Calculated properties

Calculations on KLiWCl6 in F-43m with WC yield a volume of 23.9 Å³/atom. With GGA-PBE, we obtain for Hg3SSeTe in P3m1 an elastic constant C44 of 11.65 GPa, a Poisson's ratio (Hill average) of 0.354, a longitudinal speed of sound in a polycrystal of 2.803 km/s, a transverse speed of sound in a polycrystal of 1.332 km/s and an elastic Debye temperature of 141.2 K. With r²SCAN, we obtain for monoclinic ordered Sn₀.₅Si₀.₅O₂ in P2, No. 3 (+2% uniaxial strain along [010]) a volume of 14.1 Å³/atom. Calculations on tetragonal CuKTeN₂ in P4̄m2, No. 115 with optB88-vdW (remark: doubtful) yield a density of states within about 0.2 eV of the Fermi level of 0.407 states/eV per atom. With GGA-PBE, we obtain for α-Al2O3 in R-3c (-1.2% biaxial strain in the (0001) plane) (remark: doubtful) a hole mass (harmonic mean over directions) of 1.323 m_e. With rigid-ion Morse (force field), we obtain for wurtzite magnesia in P6₃mc, No. 186 (+1.5% biaxial strain in the (11-20) plane) a lowest optical phonon at the zone centre (negative if imaginary) of 149.1 cm⁻¹. Calculations on orthorhombic ZnCd₃Te₂Se₂ in Amm2, No. 38 (-3.6% uniaxial strain along [001]) with r²SCAN yield a hole mass (harmonic mean over directions) of 0.230 m_e, an energy relative to the unstrained cell of 3.406 meV/atom and a uniaxial stress, positive in tension of -0.890 GPa. Calculations on NiAgSnSb in Pmn21 with r²SCAN yield a density of states within about 0.2 eV of the Fermi level of 0.498 states/eV per atom.